First-principles data

Fe at the Al position (Fe_{Al}) (site 5 of 5) in WMoAl₁₀ (P312, No. 149) (1 in 40) was studied in DFT-r2SCAN, where its density of states within about 0.4 eV of the Fermi energy equals 0.216 states/eV per atom, its spin polarization ratio near the Fermi energy equals -8.34 % and its largest local magnetic moment (spin contribution) equals 2.853 μ_B.
A neutral C vacancy in Ge7C (P3m1) (32-atom cell) was studied in rev-vdW-DF2, where its density of states within about 0.4 eV of the Fermi energy equals 0.177 states/eV per atom.